Computed values

amorphous InGaZnO4, In atom (with a share of the trapped electrons; neighbours O at 2.06, 2.10, 2.20 and 2.35 Å; nearest metal Ga at 2.63 Å; 2.16 Å from the defect) at an O vacancy (charge 0; the missing O was bonded to 1 In and 2 Ga; nearest metals Ga at 1.9 Å, In at 2.2 Å, Ga at 3.0 Å, In at 3.0 Å and Zn at 3.5 Å)
functional: LAK ΔSCF on r2SCAN geometries
remark: not checked against measurements; a learned potential made the glass; includes a lasting rearrangement of the glass
core-level In 3d binding-energy shift (relative to its element's mean in the defect-free film): -0.43 eV